| Formula | Symmetry | Case | Method | Remark | Result |
|---|---|---|---|---|---|
| low-density a-InGaZnO4 model with ρ = 5.24 g·cm⁻³ | - | hydroxyl's O at interstitial H (charge +1) | r2SCAN with half a core hole | such values missed their lab check; a learned potential made the glass; some sites aren't minima in HSE06; some sites include a lasting rearrangement of the glass | ⟨ΔE_centroid⟩ (O K-edge XAS, same atom with defect minus without, mean over the 3 sites bonded to 1 In and 1 Ga) 1.53 eV; ⟨ΔE_centroid⟩ (O K-edge XAS, same atom with defect minus without, mean over the 3 sites bonded to 1 In and 2 Zn) 1.22 eV |
| HfO2/SiO2 gate stack on Si(110) | - | O atom (bonded to 1 Si at 1.62 Å and 1 Hf at 1.95 Å with an angle of 143°; 2.0 Å into the amorphous SiO2 from the SiO2/HfO2 interface nearest the channel's upper face) in a stack | PBEsol ΔSCF on HSE06 geometries | atoms' shifts narrowly missed their lab check; one small model of the interface | O 1s photoelectron peak shift in binding energy, zeroed at the mean line within the amorphous SiO2 film on the channel's upper side -0.98 eV; O 1s ΔBE (initial-state part, ref. mean BE inside a-SiO2 on the top side of the channel) -0.36 eV; final-state contribution to the O 1s core-level shift relative to the mean line inside the amorphous SiO2 on the upper face of the channel -0.62 eV |
| HfZrO4 | P21 | Al on Zr's site, an ordered alloy | HSE | the host's gap may be too narrow; not checked against measurements | (+1/−1) defect level above the top of the valence band 1.33 eV; (+1/−1) defect level below the bottom of the conduction band 4.41 eV |
| Si–C bond cleavage by HF in the low-k organosilicate cluster model SiF3-CH3 in aqueous solution | - | 6 additional explicit H₂O, etchant at 1 mol L⁻¹, associative reaction path | ωB97M-V/C-PCM//B3LYP-D4 | this method missed its lab check | ΔG‡ at 25 °C (maximum rise in G from the reactants or any prior minimum) 156.0 kJ mol⁻¹; log₁₀(k_TST/s⁻¹) per bond (25 °C, [etchant] = 1 M) -14.5 |
| α-quartz SiO2(0001) with 9.7 F per nm² | - | band of the Si-F stretch of F bonded to Si (the higher in wavenumber of 2 such; one mode per cell), in-plane cell area of 1.4 nm² | rev-vdW-DF2 | - | mean bond length ⟨r⟩ of the stretching bonds 1.579 Å |
| ZnO | P63mc | wurtzite structure, in shear on (0001) along [2-1-10], other stresses relaxed | HSE06 on r2SCAN geometries | the same calculation in r2SCAN missed its lab check | ideal shear strength τ_max (estimated at the strain where the r2SCAN stress peaks) 8.03 GPa |
| Si-I | - | substitutional In (In_Si), net charge -1 per defect, number density 1 x 10^20/cm^3, scattering by free charge carriers excluded | PBEsol (partly with r2SCAN force constants) + T-matrix and Boltzmann transport | the same calculation in r2SCAN missed its lab check on dopants that give free carriers | mean defect scattering rate of 1 THz phonons 0.52 ns⁻¹; mean defect scattering rate of 1.5 THz phonons 6.0 ns⁻¹; mean defect scattering rate of 2 THz phonons 220 ns⁻¹; mean defect scattering rate of 3 THz phonons 61 ns⁻¹; mean defect scattering rate of 4 THz phonons 86 ns⁻¹; mean defect scattering rate of 6 THz phonons 80 ns⁻¹ |
| β-Si3N4(0001) with 6.0 NH2 and 6.0 NH per nm² | - | reaction N-AlMe2* + NH3 → N-AlMe(NH2)* + CH4 (co-reactant's ligand exchange; following N-H* + AlMe3 → N-AlMe2* + CH4; the grafted Al is bonded to one N and two NH2 of the surface), 1.50 nm² cell | rev-vdW-DF2//r2SCAN+rVV10 | not checked against measurements | E_ads of the unreacted molecule (negative = bound) -0.37 eV; E(separated products) − E(separated reactants) -0.86 eV; energy of reaction from isolated reactants to isolated products, at the best site identified -1.23 eV; reaction energy excluding product desorption (separated reactants to adsorbed products) -1.00 eV; desorption energy of the volatile product 0.13 eV |
| C | Fd-3m | vacancy of C, net spin 2 μB at charge 0 and 3 μB at charge -1, in a metastable form at charge 0 | HSE | such values missed their lab check | energy released on relaxing charge state 0 from the equilibrium geometry of charge state -1 to its own 0.11 eV; S_HR in charge state 0, from the geometry of charge state -1 1.4; effective phonon energy at charge 0, 0/-1 configuration coordinate 78 meV; energy released on relaxing charge state -1 from the equilibrium geometry of charge state 0 to its own 0.10 eV; S_HR in charge state -1, from the geometry of charge state 0 1.4; effective phonon energy at charge -1, 0/-1 configuration coordinate 76 meV |
| outward diffusion of H at the stepped Mo(321) surface | - | the most weakly bound atom of an adsorbed layer of 14.4 H atoms/nm² (8 per cell), with the others left on the surface, from its most stable site up to 2.15 Å deep to that on the surface | BEEF-vdW on rescaled rev-vdW-DF2 geometries | not checked against measurements | ZPE-uncorrected overall barrier 0.00 eV |
| CsCl-type RuAl(110) with one adsorbed N atom per cell | - | 101 Å² surface cell | r2SCAN + Boltzmann transport | this method missed its lab check on pure metals | diffuse scattering fraction 1 - p (0 for specular scattering) 0.596; surface-scattering contribution to the resistivity–thickness product per surface, thick-film limit, averaged over current directions 6.50 μΩ cm nm; thickness-normalized surface resistivity contribution, Δρ·t per surface, thick film, [001] current direction 2.24 μΩ cm nm; thickness-normalized surface resistivity contribution, Δρ·t per surface, thick film, [1-10] current direction 10.75 μΩ cm nm; diffuse surface scattering cross section per defect 18.6 Å²; rise in ρd above the clean-surface value, normalised to one defect per nm² 2.02 μΩ cm nm |
| bare ruthenium(0001) | - | reaction Ta(NtBu)(NMe2)3 → Ta(NMe2)3* + NtBu* (Ta(NtBu)(NMe2)3 = (tert-butylimido)tris(dimethylamido)tantalum), A = 1.01 nm² per cell | RPBE//r2SCAN+rVV10 | r2SCAN+rVV10 missed its lab check on barriers; crowded by its periodic images | activation barrier from the adsorbed state 0.97 eV; apparent activation energy relative to the separated reactants 1.73 eV |
| crystalline RhF6 | - | molecular crystal, space group Pnma, 4 formula units per primitive cell, hypothetical packing copied from the Ir analogue | r2SCAN+rVV10//rev-vdW-DF2 | the same calculation in rev-vdW-DF2 missed its lab check on differences between like compounds; melting and decomposition are ignored | log10 VP (Pa, -150 °C) -9.0; log10 VP (Pa, -100 °C) -2.6; log10 VP (Pa, -50 °C) 0.9; log10 VP (Pa, 25 °C) 3.9; T_sub(P_vap = 1 Torr) 248 K |
| bare TiN(100) surface versus an amorphous SiO2 surface with 4.1 OH per nm² | - | initial uptake of dicarbonyl(cyclopentadienyl)cobalt with no inhibitor, precursor supplied at 10 Pa | transition-state theory on rev-vdW-DF2//r2SCAN+rVV10 (no better than guessing on published processes) | this method missed its lab check on sticking probabilities; first steps on ideal surfaces, not a film's selectivity; one patch of a glass that a learned potential made; the limits are for a further step that takes 1 s or no time; the slab has a lower form; this approach missed its lab check on selectivity; uptake on SiO2 may be too low; uptake on TiN(100) may be too high | lower limit of log10(uptake rate on TiN(100) / uptake rate on SiO2) at 350 °C 2.1; upper bound on log10(r_TiN(100)/r_SiO2) at 350 °C 13.9 |
| transition state for the gas-phase silylation reaction SiHCl3 + SiH4 → SiH3SiCl3 + H2 | - | on the singlet potential energy surface | ωB97X-D3(BJ) | - | length of the forming H–H bond 1.16 Å; Mayer bond order for the newly forming hydrogen–hydrogen bond 0.26 |
| reaction of Ge(OH)3(OGeF2(OH)) with H2O in water to yield GeF2(OH)2 and Ge(OH)4 | - | non-ionized species at 1 mol·L⁻¹ in pure water, solvent not modeled explicitly | ωB97M-V/SMD//B3LYP-D4 | checked against only a few measurements | Gibbs free energy of reaction at 25 °C -7.5 kJ mol⁻¹; electronic reaction energy 11.1 kJ mol⁻¹ |
| N2TaTi | I41/amd, #141 | vacancy-mediated Co diffusion, atomically ordered alloy, impurity substituting for nitrogen and paired with a vacant nitrogen site | RPBE on r2SCAN geometries | the same calculation in r2SCAN missed its lab check | activation energy for diffusion with a frozen-in vacancy concentration 1.92 eV |
| AsCdPd5 | P4/mmm, #123 | at the r2SCAN equilibrium geometry | PBEsol + Boltzmann transport with a constant mean free path | the same calculation in r2SCAN missed its lab check; a component's sign depends on the scattering that is assumed | ordinary Hall coefficient for B ∥ a and ω_cτ ≪ 1 at 295 K (R_H < 0 for electrons) 3.37 ×10⁻¹⁰ m³/C; low-field ordinary Hall coeff. (295 K, B ∥ c, n-type negative) 0.184 ×10⁻¹⁰ m³/C; 295 K ordinary Hall coeff. (low field, avg. over directions, − for electrons, + for holes) 2.31 ×10⁻¹⁰ m³/C |
| zinc-blende AlP | F-43m | interstitial W | r²SCAN | the spin is unsure; a lower state may be missing | unpaired-electron count n_unp at a net charge of +3 3; unpaired-electron count n_unp at a net charge of +2 2; unpaired-electron count n_unp at a net charge of +1 1; unpaired-electron count n_unp at a net charge of 0 0.0; W local moment for q = +3 (PAW sphere) 1.97 Bohr magnetons; W local moment for q = +2 (PAW sphere) 1.31 Bohr magnetons |
| oxygen vacancy near the a-HfO2/a-In3GaZn2O8 interface | - | 0.4 Å into the amorphous HfO2 from interface 1, at a site bonded to 2 Hf + 1 In + 1 Zn, Fermi level at the VBM of amorphous In3GaZn2O8, against O2 molecules | r²SCAN | one site in one model; includes a wider rearrangement of the stack; not converged with the cell's size; a lower structure may be missing; not checked against measurements | defect formation energy in charge state +2 1.70 eV |
| nitrogen dangling bond (two silicon neighbors) with added fluorine close to the interface between Si4O5N2 and (001) silicon | - | at a depth of 3.7 Å in amorphous Si4O5N2 from interface 2 | r²SCAN | one site in one model; the site was built around H, so may be tight; a lower structure may be missing; not checked against measurements | energy of the passivation reaction with respect to free F2 molecules, for a Fermi level at the center of the Si bandgap (negative values exothermic) -1.35 eV; reaction energy ΔE of defect + HF → passivated defect + 1/2 H2 (Fermi level at Si midgap, negative when exothermic) 1.47 eV |
| CPbTi2 | P63/mmc, #194 | - | r²SCAN | not checked against measurements | Sharvin conductance per unit area through the (0001) plane 0.284 ×10¹⁵ S/m²; Sharvin conductance per unit area through the (10-10) plane 0.694 ×10¹⁵ S/m²; Sharvin conductance per unit area through the (11-20) plane 0.690 ×10¹⁵ S/m²; Sharvin conductance per unit area through the (10-11) plane 0.688 ×10¹⁵ S/m²; ⟨G/A⟩ in the ballistic limit, averaged over all plane normals 0.592 ×10¹⁵ S/m² |
| monoclinic HfO2 | P21/c, #14 | Bi on the Hf site (Bi_Hf), μ_tot(q = +1) = 0 μB, μ_tot(q = 0) = 1 μB | DD-r2SCAN | one charge is never the lowest (negative U); such values missed their lab check | energy released on relaxing charge state +1 from the equilibrium geometry of charge state 0 to its own 1.11 eV; S_HR in charge state +1, from the geometry of charge state 0 18; effective phonon energy at charge +1, +1/0 configuration coordinate 55 meV; energy released on relaxing charge state 0 from the equilibrium geometry of charge state +1 to its own 1.21 eV; S_HR in charge state 0, from the geometry of charge state +1 21; effective phonon energy at charge 0, +1/0 configuration coordinate 52 meV |
| free-standing (101) slab of polar orthorhombic (Pca21) ZrO2 with 8 cation layers | - | P along c, adsorption of 1 OH⁻ on the P+ surface and 1 H⁺ on the P− surface per 37 Å² | LDA on r2SCAN+rVV10 geometries | not checked against measurements; sensitive to the arrangement of H | ΔE_vac (P+ surface minus P− surface) 0.00 eV |
| Si-N bond-breaking step in wet etching of hydrogen-rich nitride or polysilazane by aqueous OH⁻ (cluster model SiH(NH2)2-NHSiH3) | - | microsolvated by 3 extra waters, 1 mol/L etchant, associative route, not the most favorable path found | LC-ωPBE-D3(BJ)/SMD//B3LYP-D4 | this method missed its lab check; ωB97M-V's Si-N barriers are far below those from measured etch rates | ΔG‡ at 25 °C (maximum rise in G from the reactants or any prior minimum) 60.1 kJ mol⁻¹ |
| amorphous Ta2O5 with 4.7 OH per nm² | - | reaction C4H12NSi* + H2O → C4H13NOSi + H* at a full inhibitor layer of bis(dimethylamino)dimethylsilane (bound by SiMe2(NMe2)2 + H* → SiC4H12N* + C2H7N; 3.1 per nm²), 1.27 nm² cell, gas at 10 Pa | transition-state theory on r2SCAN+rVV10 | this method missed its lab check on layers' densities and losses; a higher saddle may lie on the way; one patch of a glass that a learned potential made; the loss may only thin the layer; the slab has a lower form; with estimated vibrations | log10 of the net rate per site in s⁻¹ at 150 °C, for this reaction in the absence of competing ones -11.2; log10 of the net rate per site in s⁻¹ at 250 °C, for this reaction in the absence of competing ones -9.1; log10 of the net rate per site in s⁻¹ at 350 °C, for this reaction in the absence of competing ones -7.6; log10 of the net rate per site in s⁻¹ at 450 °C, for this reaction in the absence of competing ones -6.5 |
| the gas-phase reaction LaCl2(NCO) → LaCl2 + NCO | - | - | a collision-limit estimate on ωB97M-V//PBE0-D3(BJ) | not checked against measurements | upper limit of log10 k∞ (k∞ in s⁻¹) at 200 °C -39.2; upper limit of log10 k∞ (k∞ in s⁻¹) at 300 °C -29.2; upper limit of log10 k∞ (k∞ in s⁻¹) at 400 °C -22.2 |
| gas-phase reaction HfCp2Me2 + HF → HfCp2MeF + CH4 | - | - | CCSD(T)//PBE0-D3(BJ) | - | ΔH_rxn at 298 K -215.7 kJ mol⁻¹ |
| hexagonal GaN (P63mc) in which Cd substitutes for 1.39% of the Ga (dopant concentration 6.1×10²⁰ cm⁻³) | - | neutral dopants arranged periodically, fixed undoped r2SCAN cell, without spin-orbit interaction | LAK on r2SCAN geometries | not checked against measurements; its carriers are neither clearly free nor bound; the valence band edge is ill-defined | doping-induced shift of the lowest level of the split valence band edge (minority spin) -0.128 eV; share of the valence-band-edge spectral weight in its lowest-energy split component (minority spin) 35 %; doping-induced valence-band-edge shift ΔE_v for the second-lowest split component (minority spin) 0.152 eV; spectral weight of the second-lowest minority-spin level derived from the valence-band edge 60 % |
| a shorted capacitor of wurtzite Al0.67Sc0.33N (0001) between Pt(111) electrodes | - | 8 cation planes thick, ordered alloy with zigzag chains of the rarer cation, fcc Pt strained to fit the film, abrupt single-domain model, with 1/3 N added for each outermost cation at its top interface, polarized toward the top interface | r2SCAN+rVV10 | not checked against measurements; includes any change in the interface's reconstruction | formation energy with respect to the stoichiometric interface and N2 at 0 K, without corrections 0.13 eV per N added |
| gaseous nPr⁺ | - | singlet, rearranged, cation of: propyl radical | ωB97X-D3(BJ) | - | shortest C-C distance 1.437 Å; shortest carbon–hydrogen distance 1.089 Å |
| HiPr-amd adsorbed on Co/Si-terminated CoSi(100) | - | HiPr-amd: N,N'-diisopropylacetamidine | detailed balance with unit sticking on rev-vdW-DF2 | this method missed its lab check on binding energies | log10(k_des/s⁻¹) at 200 °C 0.2; log10(k_des/s⁻¹) at 300 °C 3.7; log10(k_des/s⁻¹) at 400 °C 6.2 |